r2SCAN gives BaMoO<sub>4</sub> [No. 141] a rms displacement along one axis at 0 K (Ba) of 0.039 Å, a rms displacement along one axis at 0 K (Mo) of 0.039 Å and a rms displacement along one axis at 0 K (O) of 0.071 Å.